Computed values

| Crystal | System | Functional | Remark | ¹⁷O quadrupolar coupling constant C_Q [MHz] |
|---|---|---|---|---|
| low-density non-crystalline InGaZnO4 (mass density 5.53 g/cm³) | O atom (bonded to 1 In and 2 Zn; 2.49 Å from the defect) at interstitial H (charge -1; as H on metal; nearest metals Zn at 1.6 Å, In at 2.0 Å, Zn at 3.2 Å, Zn at 3.3 Å and In at 3.7 Å) | LAK on r2SCAN geometries | such values missed their lab check; a learned potential made the glass; usually not the lowest form at this charge | 5.14 |